Computed values

monoclinic HfO2 (space group P21/c), Mg on Hf's site next to N on O's site, charge 0, spin 1/2, on the O site with 3 Hf at a mean 2.08 Å, about C1 symmetry, nucleus: O with 3 Hf at 2.14 to 2.18 Å and 1 Mg at 2.29 Å, 2.67 Å from the atom with the most spin | r2SCAN on HSE06 geometries (remark: the sign means little, as η is near 1) | ¹⁷O C<sub>Q</sub> -0.94 MHz
monoclinic ZrO<sub>2</sub>, complex formed by a F dopant on an O site and a Mg dopant on a Zr site, charge 0, spin 1/2, on the O site with 3 Zr at a mean 2.09 Å, about C1 symmetry, nucleus: O with 2 Zr at 2.01 to 2.02 Å and 1 Mg at 2.15 Å, 2.73 Å from the atom with the most spin | r2SCAN on HSE06 geometries (remark: this charge is never the stable one) | ¹⁷O C<sub>Q</sub> 1.18 MHz | local spin population from Voronoi analysis 0.053 electrons
corundum (Al<sub>2</sub>O<sub>3</sub>), complex formed by a Mg dopant on an Al site and a Mg dopant on an Al site, charge -1, spin 1/2, about C1 symmetry, nucleus: O with 4 Al at 1.87 to 2.02 Å, 2.51 Å from the atom with the most spin | HSE06 (remark: the sign means little, as η is near 1) | ¹⁷O C<sub>Q</sub> -0.93 MHz | asymmetry parameter η 0.95
bixbyite In2O3 (space group Ia-3), N on O's site next to Zn on In's site, charge +1, spin 1/2, on the In site with 6 O at a mean 2.19 Å, about C1 symmetry, nucleus: O with 4 In at 2.14 to 2.24 Å, 2.73 Å from the atom with the most spin | r2SCAN on HSE06 geometries | ¹⁷O C<sub>Q</sub> 1.66 MHz | local spin population from Voronoi analysis 0.036 electrons
HfZrO<sub>4</sub> (hafnium zirconium oxide) (space group Pc), complex formed by a La dopant on a Hf site and a W dopant on a Hf site, polar orthorhombic phase, Hf and Zr in alternate (001) planes, charge -1, spin 1, about C1 symmetry, nucleus: O with 1 W at 2.07 Å, 1 Hf at 2.14 Å and 1 Zr at 2.15 Å, 2.07 Å from the atom with the most spin | HSE06 (remark: the sign means little, as η is near 1) | ¹⁷O C<sub>Q</sub> 2.74 MHz | asymmetry parameter η 0.92
MgO (space group Fm-3m), N on O's site next to a vacancy of Mg, charge -1, spin 1, about C2v symmetry, nucleus: O with 6 Mg at 2.09 to 2.11 Å, 3.01 Å from the atom with the most spin, mean of 2 alike | DD-PBE0 on HSE06 geometries (remark: the sign means little, as η is near 1) | ¹⁷O C<sub>Q</sub> -0.30 MHz
rutile SnO2 (space group P42/mnm), Cr on Sn's site, charge +1, spin 1/2, about D2h symmetry, nucleus: O with 3 Sn at 2.04 to 2.09 Å, 3.79 Å from the atom with the most spin, mean of 4 alike | r2SCAN on HSE06 geometries (remark: the ground state is unsure) | ¹⁷O C<sub>Q</sub> 6.44 MHz | local spin population from Voronoi analysis 0.002 electrons
β-Ga2O3 (space group C2/m), Be on Ga's site, charge +1, spin 1, on the Ga site with 4 O at a mean 1.84 Å, about C1 symmetry, nucleus: O with 3 Ga at 1.87 to 1.99 Å, 4.65 Å from the atom with the most spin | r2SCAN on HSE06 geometries (remark: a lower, rearranged state exists) | ¹⁷O C<sub>Q</sub> 1.18 MHz | local spin population from Voronoi analysis 0.236 electrons
argutite (GeO<sub>2</sub>), complex formed by a Si dopant on a Ge site and the Ge vacancy, charge -2, spin 1, about C1 symmetry, nucleus: O with 1 Si at 1.80 Å and 2 Ge at 1.90 to 1.96 Å, 6.33 Å from the atom with the most spin | r2SCAN on HSE06 geometries | ¹⁷O C<sub>Q</sub> 5.56 MHz | local spin population from Voronoi analysis 0.131 electrons
rutile TiO2 (space group P42/mnm), Ga on Ti's site next to Ga on Ti's site, charge -1, spin 1/2, about C2 symmetry, nucleus: O with 2 Ga at 2.04 Å and 1 Ti at 2.16 Å, with the most spin | r2SCAN on HSE06 geometries (remark: this charge is never the stable one) | ¹⁷O C<sub>Q</sub> -11.6 MHz | local spin population from Voronoi analysis 0.796 electrons
HfSiO4 (space group I41/amd), Mn on Hf's site, charge +2, spin 5/2, about Cs symmetry, nucleus: O with 1 Si at 1.64 Å and 1 Hf at 2.15 Å, 2.83 Å from the atom with the most spin, mean of 2 alike | r2SCAN on HSE06 geometries | ¹⁷O C<sub>Q</sub> -8.63 MHz | local spin population from Voronoi analysis 0.576 electrons